## ABC-type thermal ALD of Mo on Mo(110) (A = Mo(C6H6)2, B = O2, C = H2), doses: 10 Pa for 2 s then 100 Pa for 10 s then 100 Pa for 10 s, with 5 s purges
a mean-field microkinetic model on rev-vdW-DF2 (worse than guessing on published processes) results
remark: this model missed its lab check; the model has no sink for the precursor's carbon, so any that stays limits growth; saturation is unsure, as dense layers rebuild the surface; no growth of Mo, with solid MoO2 favoured; that may be false, as this functional puts deposition too far uphill; the lack of growth may be false, as a ligand can't leave in the model
net Mo growth per cycle (100 °C): 0.00 atoms/nm²
net Mo growth per cycle (200 °C): 0.00 atoms/nm²